Simulation summary

amorphous HfO2 with 6.7 OH per nm², reaction O-H* + InCp → O-In* + CpH (InCp = (cyclopentadienyl)indium), 1.19 nm² cell, gas at 10 Pa | transition-state theory on r²SCAN+rVV10 (remark: not checked against measurements; one patch of a glass that a learned potential made) | kB T² d ln k_des/dT for the gaseous product at 250 °C: 0.36 eV | log10(A_des / s⁻¹) for the gaseous product at 250 °C: 16.0 | log10 of the desorption rate constant of the gaseous product in s⁻¹ at 250 °C: 12.5
amorphous SiO2 with 4.1 OH per nm², reaction [C8H17O3P]H* + MoO2Cl2 → [C8H17O3P]MoO2Cl* + HCl at a full inhibitor layer of octylphosphonic acid (bound by OctPO3H2 + OH* → PC8H18O3* + H2O; 4.1 per nm²), 1.45 nm² cell, gas at 10 Pa | transition-state theory on rev-vdW-DF2//r²SCAN+rVV10 (remark: not checked against measurements; a chelated product may be lower; one patch of a glass that a learned potential made; the separated products may be too high; the slab has a lower form; with estimated vibrations) | kB T² d ln k_des/dT for the gaseous product at 400 °C: 0.53 eV | log10 of the desorption rate constant of the gaseous product in s⁻¹ at 400 °C: 12.0